DFT results

Formula; System; Functional; Remark; Result
Si(100)-(2×1):Cl with Cl–Si–Si–Cl dimers; "surface Cl atom (bonded to Si, and to Al of the adsorbate; 0.2 Å below the adsorbate-free surface's top heavy atom) beside reacted AlHMe2 (split into CH4AlCl (with Cl from the slab, on Cl) and CH3 (on Si)), adsorbed at an areal density of 0.85/nm²"; r2SCAN+rVV10; other products may be lower; "chlorine–silicon bond length 2.14 Å; bond length between surface Cl and adsorbate Al 2.50 Å"
In₂O₃ (amorphous); "O atom (bonded to 3 In; 3.60 Å from the defect) at interstitial H (charge +1; as a hydroxyl; nearest metals In at 2.4 Å, In at 2.7 Å, In at 2.8 Å, In at 2.9 Å and In at 3.7 Å)"; r2SCAN meta-GGA; "not checked against measurements; a learned potential made the glass; without the cell's charged background, about 0.2 eV higher per unit of positive charge; with the core hole its sign may differ"; "ΔEB(O 1s, initial state) with respect to the pristine-film O average -0.21 eV; initial-state O 1s core-level binding energy shift relative to the same atom in the defect-free structure 0.04 eV"
α-cristobalite SiO₂(101) surface with 4.9 single silanol groups/nm²; "reaction O-B(OMe)2* + H2O → O-B(OH)(OMe)* + MeOH (co-reactant's ligand exchange; following O-H* + B(OMe)3 → O-B(OMe)2* + MeOH; the grafted B is bonded to one O of the surface), 1.63 nm² surface cell"; HSE06-D3(BJ)//r2SCAN+rVV10 with a ωB97M-V cluster correction; "r2SCAN+rVV10 missed its lab check on barriers; a higher saddle may lie on the way"; "activation energy from the adsorbed state 1.02 eV; relative energy of the TS (separated reactants = 0) 0.27 eV; Ea,rev (from adsorbed products) 0.68 eV; effective barrier with desorption included (largest climb from any state to a later one along the reaction path) 1.09 eV"
transition state of the gas-phase protolysis TaH3Cp2 + HCl → TaH2Cp2Cl + H2; on the singlet potential energy surface; ωB97X-D3(BJ); -; "Ta···H separation in the bond undergoing cleavage 2.51 Å; MBO(Ta–H) for the breaking bond 0.15; H···Cl separation in the bond undergoing cleavage 2.28 Å; MBO(H–Cl) for the breaking bond 0.03; r(Ta–Cl) for the bond being formed 3.06 Å; Mayer bond order of the forming Ta-Cl bond 0.49"
Ca- and W-codoped o-HfO₂ (Pca2₁), Ca at 6.25% and W at 6.25% of the cation sublattice; no applied stress, one SQS realization with cell contents Hf₂₈Ca₂W₂O₆₄; r2SCAN+rVV10; -; "cell volume normalised by the number of cation sites 33.26 Å3; d_polar, anion average, referenced to fluorite sites 0.282 Å"
B-O cleavage by aqueous HF₂⁻ etchant in a B(OH)₂-OSi(OH)₃ cluster model of BSG (borosilicate glass); microsolvated with 1 extra H2O, 1 mol·L⁻¹ etchant, associative (via adduct); PBE0-D3(BJ)/SMD//B3LYP-D4; "this method missed its lab check; the change with temperature is unreliable; with so few waters the barrier may be far off"; log10 of the Eyring rate constant per bond (s⁻¹) at 80 °C and 1 M etchant 4.2
single Pd atom adsorbed on clean AlN(101̄0); -; transition-state theory on PBEsol with r2SCAN+rVV10's prefactor; the same calculation in r2SCAN+rVV10 missed its lab check on barriers; "site-to-site jump frequency per path along the second-easiest direction at 25 °C 0.012 s⁻¹; site-to-site jump frequency per path along the second-easiest direction at 100 °C 9.0 s⁻¹; site-to-site jump frequency per path along the second-easiest direction at 250 °C 17000 s⁻¹; site-to-site jump frequency per path along the second-easiest direction at 400 °C 1.1e+06 s⁻¹"
I-doped In₂O₃ (Ia-3, 4.17% of O sites substituted, 1.9×10²¹ cm⁻³); periodic neutral impurities, r2SCAN lattice of the undoped host, spin-orbit coupling neglected; LAK on r2SCAN geometries; not checked against measurements; "theoretical ε̄ − EV of the second-lowest in-gap impurity band 0.61 eV; theoretical minimum energy of the second-lowest defect band within the gap, measured from the valence-band edge 0.56 eV; theoretical E_top of the second-lowest in-gap impurity band − E_VBM 0.66 eV; band filling of the second-lowest impurity band inside the gap 100 %; I site projection of the second-lowest in-gap defect band 25 %; percentage of the second-lowest in-gap impurity band on the neighbors of I 4 %"